DFT results

Task: estimate the transition-state theory on r²SCAN+rVV10 result for the reaction O-H* + Hf(NO3)4 → O-Hf(NO3)3* + HNO3 at a full inhibitor layer of (dimethylamino)trimethylsilane (bound by SiMe3(NMe2) + H* → SiC3H9* + C2H7N; 2.8 per nm²), less one molecule per cell, on amorphous SiO2 with 4.1 OH per nm² (1.45 nm² cell, gas at 10 Pa) (remark: not checked against measurements; one patch of a glass that a learned potential made; the slab has a lower form; with estimated vibrations).
Answer: Arrhenius activation energy at 250 °C, relative to the adsorbed state 0.33 eV, log10 of the prefactor of the reaction from the adsorbed state in s⁻¹ at 250 °C 13.1, log10 of the forward rate constant from the adsorbed state (s⁻¹) at 250 °C 10.0, lg(k_rev/s⁻¹), T = 250 °C 12.6, Arrhenius-form activation energy for release of the gaseous product from the surface at 250 °C 0.82 eV and log₁₀ of the Arrhenius prefactor for desorption of the gaseous reaction product, in s⁻¹, at 250 °C 18.0

Task: estimate the PBEsol + Landauer transport result for the bcc Mo Σ3(110) twist GB with F solute (interstitial dopant, areal concentration 2.37×10¹⁸ m⁻²) (remark: the same calculation in r2SCAN missed its lab check on pure metals' clean boundaries; may not be converged).
Answer: additional specific resistance due to the solute 0.274 fΩ m², areal resistance 1.01 fΩ m², 1 − T̄ (T̄ = mean electron transmission probability) 54.8 % and areal Landauer conductance 0.5405 ×10¹⁵ S/m²

Q: What does r²SCAN molecular dynamics give for the recoil ejection of AlF from the surface of fluorinated α-Al2O3(1-102), with 8.2 terminal F and 8.2 bridging F per nm² (kick along the outward normal to the group AlF as a whole with ligands that it shared with its neighbours, which has 5 Al-O and 2 F-Al bonds to the surface and whose Al lies 3.19 Å below the highest atom, 1.22 nm² cell at 0 K, one trajectory after a recoil of 21.16 eV)?
A: The outward normal displacement Δz of AlF at 5.82 fs is 0.530 Å, the outward normal displacement Δz of AlF at 12.35 fs is 1.06 Å, the outward normal displacement Δz of AlF at 20 fs is 1.57 Å, the outward normal displacement Δz of AlF at 28.07 fs is 2.03 Å, the outward normal displacement Δz of AlF at 37.5 fs is 2.52 Å and the outward normal displacement Δz of AlF at 47.71 fs is 3.02 Å.

Q: What does rev-vdW-DF2 give for the elementary step TaCl5* + AlCl3* → AlCl4* + TaCl4* on Al-terminated Al3Ta(110) (remark: this method missed its lab check; close to its periodic image, so may depend on the cell's size; the barrier may be too low, as DFT didn't follow the whole path)?
A: The activation energy relative to the separately adsorbed reactants is 0.64 eV.

Q: What does harmonic transition-state theory on RPBE//rev-vdW-DF2 give for the cleavage of CCHCHCHC* into CHCHCHC* and a carbon adatom on the Si/Ti-terminated (131) facet of C54-phase TiSi2 (axis convention a < b < c)?
A: The 200 °C forward rate constant, log10(k/s⁻¹) is -6.2, the 300 °C forward rate constant, log10(k/s⁻¹) is -2.8 and the 400 °C forward rate constant, log10(k/s⁻¹) is -0.4.

Task: estimate the rev-vdW-DF2//r²SCAN+rVV10 result for the reaction [C5H7O2]* + Hf(OiPr)4 → OiPr* + [C5H7O2]Hf(OiPr)3 (Hf(OiPr)4 = tetraisopropoxohafnium) at a full inhibitor layer of acetylacetone (enol) (bound by Hacac + NH2* → C5H7O2* + NH3; 3.4 per nm²), less one molecule per cell, on amorphous Si3N4 surface with 4.3 NH2 nm⁻² and 4.3 NH nm⁻² (1.16 nm² surface unit cell) (remark: not checked against measurements; crowded by its periodic images; its edge-sharing tetrahedra may be unusually reactive; one patch of a glass that a learned potential made; the slab has a lower form).
Answer: surface reaction barrier starting from the adsorbed state 3.01 eV

Task: estimate the r²SCAN+rVV10 result for CO adsorbed on Cl-terminated Si(111), with one Cl on each top Si atom (adsorbed without dissociation, 0.87/nm²).
Answer: shortest nonbonded O···Cl distance between adsorbate O and surface Cl 3.49 Å and largest C-O bond length change upon adsorption 0.000 Å

Task: estimate the ωB97M-V//ωB97X-D3(BJ) result for gaseous CF3CHCH (remark: not checked against measurements).
Answer: adiabatic ionization energy 9.14 eV

Task: estimate the PBEsol result for monoclinic BaZn2 in C2/c, No. 15 (r2SCAN-relaxed structure, c < b < a) (remark: in the main functional it relaxed into a higher symmetry).
Answer: average Fermi velocity 5.17 ×10⁵ m/s

Q: What does transition-state theory on HSE06-D3(BJ)//r²SCAN+rVV10 give for the reaction O-[C3H9Si]* + Ru(EtCp)2 → O-Ru(EtCp)* + [C3H9Si]EtCp (Ru(EtCp)2 = bis(ethylcyclopentadienyl)ruthenium) at a full inhibitor layer of (dimethylamino)trimethylsilane (bound by SiMe3(NMe2) + H* → SiC3H9* + C2H7N; 3.4 per nm²) on amorphous TiO2 with 4.1 OH/nm² (1.46 nm² surface unit cell, gas-phase pressure of 10 Pa) (remark: not checked against measurements; a higher saddle may lie on the way; one patch of a glass that a learned potential made; with estimated vibrations)?
A: The Arrhenius activation energy at 250 °C, relative to the adsorbed state is 4.41 eV, the log10 of the forward rate constant from the adsorbed state (s⁻¹) at 250 °C is -29.8, the lg(k_rev/s⁻¹), T = 250 °C is 4.5 and the log10 of the reactive sticking coefficient at 250 °C is -41.6.

Task: estimate the r2SCAN result for an In atom (bonded to 5 O; to 6 O without the defect; 2.60 Å from the defect) at an O vacancy (charge 0; the missing O was bonded to 2 In, 1 Ga and 1 Zn; nearest metals Ga at 1.5 Å, In at 1.9 Å, Zn at 2.0 Å, In at 2.6 Å and Ga at 3.0 Å) in a-In–Ga–Zn–O with cation ratio In:Ga:Zn = 3:1:2 (remark: such values missed their lab check, which had only other elements; a learned potential made the glass).
Answer: ¹¹⁵In quadrupole coupling C_Q (eQV_zz/h) -206 MHz and η (EFG) 0.46

Task: estimate the rev-vdW-DF2//r²SCAN+rVV10 result for the reaction O-H* + HfCl4 → O-HfCl3* + HCl at a full inhibitor layer of aniline (bound by aniline + OH* → C6H6N* + H2O; 4.2 per nm²), less one molecule per cell, on amorphous HfO2 with 6.7 OH per nm² (1.19 nm² cell) (remark: not checked against measurements; one patch of a glass that a learned potential made).
Answer: ΔE, separated reactants → separated products -0.39 eV

Q: What does HSE06 on r²SCAN+rVV10 geometries give for O-deficient, Sc-doped monoclinic Hf0.5Zr0.5O2 (P21/c), 6.25% of cation sites holding Sc and 1.56% of O sites empty for charge neutrality (+2% biaxial strain relative to the polar phase's (111) plane, lowest-energy orientation for this phase, one Hf15Zr15Sc2O63 SQS cell) (remark: not checked against measurements)?
A: The highest occupied energy level vs. that of the ferroelectric Pca2_1 film, aligned on the anions is -0.21 eV and the CBM position referenced to the CBM of the polar Pca21 film, using anion alignment is -0.12 eV.

Task: estimate the r²SCAN with semicore states result for an O atom (bonded to 4 In at 2.06 to 2.52 Å) in amorphous In2O3 (a-In2O3) (non-defective cell, melt-quench realization 4) (remark: such values missed their lab check; a learned potential made the glass; the sign means little, as η is near 1).
Answer: C_Q (e²qQ/h) of ¹⁷O 3.37 MHz

Task: estimate the r²SCAN ΔSCF on r²SCAN+rVV10 geometries result for a surface Al atom (bonded to 6 Ru and 3 Al, and to 2 C of the adsorbate; 0.3 Å below the adsorbate-free surface's top heavy atom) beside intact adsorbed NiCp2 on bare RuAl(110) (coverage 1.00 per nm²) (remark: its lab check passed, but had no case like this; partly dissociated, with a bond stretched by over 18%; its calibration, in a metal, may not carry over).
Answer: binding energy of the Al 2p3/2 photoemission line (zero at the Fermi level, calibrated using one measured line) 71.92 eV

Q: What does HSE06 at r²SCAN's lattice give for a vacancy–Si defect pair (VC–SiC) in 4H-silicon carbide (4H polytype, charge 0, C1 symmetry, local vibrational mode: the 2nd highest of 2, in a phonon gap) (remark: its lab check passed, but had no case like this)?
A: The harmonic frequency is 652 cm⁻¹.

Task: estimate the harmonic transition-state theory on r²SCAN+rVV10//rev-vdW-DF2 result for breakdown of Rh(C2H4)(PF3)2 already adsorbed on rhodium (111) into Rh(PF3)2* and C2H4* (remark: the same calculation in rev-vdW-DF2 missed its lab check on barriers; the slab's lower magnetic state isn't used).
Answer: 200 °C forward rate constant, log10(k/s⁻¹) 5.4, 300 °C forward rate constant, log10(k/s⁻¹) 6.8, 400 °C forward rate constant, log10(k/s⁻¹) 7.8 and log10 of the reverse rate constant in s⁻¹ at 300 °C, per site at unit coverages 7.3

Q: What does transition-state theory on rev-vdW-DF2//r²SCAN+rVV10 give for bis(ethylcyclopentadienyl)ruthenium adsorbed on a full inhibitor layer of trimethoxy(propyl)silane (bound by Si(nPr)(OMe)3 → SiC6H15O3* + ½ H2; 1.9 per nm²) on pristine Ru(0001) (1.57 nm² surface unit cell) (remark: not checked against measurements; with estimated vibrations)?
A: The Arrhenius Ea for molecular desorption at 250 °C is 0.64 eV, the log10[k_des,mol (s⁻¹)] at 150 °C is 10.6, the log10[k_des,mol (s⁻¹)] at 250 °C is 12.1 and the log10[k_des,mol (s⁻¹)] at 350 °C is 13.1.

Task: estimate the r2SCAN result for an In atom (bonded to 5 O at 2.05 to 2.26 Å) in low-density a-InGaZnO4 (ρ = 4.75 g/cm³) (non-defective cell, melt-quench realization 1) (remark: such values missed their lab check, which had only other elements; a learned potential made the glass).
Answer: ¹¹⁵In quadrupole coupling C_Q (eQV_zz/h) 390 MHz and η (EFG) 0.48

Task: estimate the ωB97X-D3(BJ) result for the gas-phase silylation SiH2I2 + SiH4 → SiH3SiHI2 + H2.
Answer: ΔS_rxn at 298 K and 1 bar -11.7 J/(mol K) and zero-point vibrational energy contribution to the heat of reaction -11.2 kJ/mol

Q: What does PBEsol (partly with r²SCAN force constants) + T-matrix and Boltzmann transport give for a Li atom occupying a Sn lattice site (LiSn) in rutile tin dioxide in P42/mnm, No. 136 (charge -3, defect conc. 1E20 cm-3, w/o free-carrier scattering) (remark: the same calculation in r2SCAN missed its lab check on dopants that give free carriers; the defect's scattering is probably a little low)?
A: The κ_lat perpendicular to c at 300 K is 22.5 W/mK and the lattice thermal conductivity along the c axis at 300 K is 30.2 W/mK.

Q: What does PBE0-D3(BJ)//ωB97X-D3(BJ) give for the gas-phase dissociative electron attachment e⁻ + Si(OH)2(OMe)2 → Si(OH)(OMe)2⁻ + OH (remark: not checked against measurements)?
A: The minimum energy thermochemically required for the reaction at 0 K is 4.35 eV.

Q: What does r²SCAN+rVV10 on rev-vdW-DF2 geometries give for one Na atom on free-standing monolayer 1H-NbS2 with two S vacancies, one in each face and as close as they can be (remark: this method missed its lab check; noisy, as this method makes the sheet falsely magnetic; a lower state that displaces an atom of the sheet isn't counted)?
A: The maximum binding energy over all sites, relative to the free atom (positive = bound) is 2.95 eV and the energy of the most strongly bound site measured from the adatom state on the pristine sheet is 0.28 eV.

Task: estimate the CCSD(T)//ωB97X-D3(BJ) result for the gas-phase ion-pair formation e⁻ + SnO(OH) → Sn(OH)⁺ + O⁻ + e⁻ (remark: not checked against measurements).
Answer: minimum energy thermochemically required for the reaction at 0 K 8.82 eV

Q: What does ωB97M-V//ωB97X-D3(BJ) give for gaseous Si5H12 (name: neopentasilane)?
A: The Si(3p) character of the hole left by vertical ionisation is 77 %, the H(1s) character of the hole left by vertical ionisation is 17 % and the root-mean-square radius of the orbital emptied on vertical ionisation is 2.3 Å.

Q: What does optB88-vdW//rev-vdW-DF2 give for CH2NH2(a) → CH2(a) + NH2(a), TiN(100), N/Ti termination (remark: the same calculation in rev-vdW-DF2 missed its lab check)?
A: The Ea from the adsorbed reactant is 1.43 eV.

Q: What does ωB97X-D3(BJ) give for gaseous LaCl2Br⁻ (doublet, anion of: bromodichlorolanthanum)?
A: The zero-point vibrational energy is 0.057 eV.

Q: What does r²SCAN-D4//ωB97X-D3(BJ) give for the gas-phase ion-pair formation e⁻ + SnH2(vinyl) → SnH2⁺ (as loosely held pieces) + C2H3⁻ + e⁻ (remark: not checked against measurements)?
A: The minimum energy thermochemically required for the reaction at 0 K is 9.39 eV.

Q: What does LC-ωPBE-D3(BJ)/SMD//B3LYP-D4 give for the aqueous cleavage of the Si-N bond of Si(NHSiH3)(OH)2-NHSiH3 (a cluster model of silicon nitride) by HF2⁻ (3 further explicit waters, etchant at 1 mol/L, associative path) (remark: this method missed its lab check; the change with temperature is unreliable; ωB97M-V's Si-N barriers are far below those from measured etch rates)?
A: The log10 of the pseudo-first-order Eyring rate constant per bond in s⁻¹ at 80 °C and 1 mol/L etchant is 2.4.

Task: estimate the r2SCAN result for an In atom (neighbours O at 2.02, 2.07, 2.09, 2.23 and 2.37 Å; nearest metal Ga at 3.28 Å; 2.66 Å from the defect) at interstitial H (charge +1; as a hydroxyl; nearest metals Ga at 2.4 Å, In at 2.6 Å, In at 2.7 Å, In at 3.0 Å and Ga at 3.3 Å) in a-In–Ga–Zn–O with cation ratio In:Ga:Zn = 2:2:1 (remark: not checked against measurements; a learned potential made the glass; includes a lasting rearrangement of the glass; without the cell's charged background, about 0.2 eV higher per unit of positive charge; with the core hole its sign may differ).
Answer: initial-state In 1s core-level binding energy shift relative to the In average in the defect-free film 0.40 eV and initial-state chemical shift of the In 1s XPS binding energy from the same atom's defect-free value 0.64 eV

Task: estimate the PBEsol result for Cu substituted for Al at the (211) twin boundary of θ-phase CuAl2 (a single antisite in a boundary cell of area 0.74 nm²) (remark: not checked against measurements).
Answer: impurity segregation energy at the most favourable site with respect to a substitutional lattice site in bulk CuAl2 (negative = exothermic) -0.46 eV

Task: estimate the HISS result for an interstitial C atom close to the interface between SiO2 and 4H-SiC(1-100) (3.9 Å into the 4H-SiC from interface 1, bonded to 1 C + 2 Si at charge +2, bonded to 1 C + 3 Si at charge -2) (remark: one site in one model; shallow levels aren't counted).
Answer: stable charge state at the VBM of 4H-SiC 2 e and equilibrium charge state at EF = EC in 4H-SiC -2 e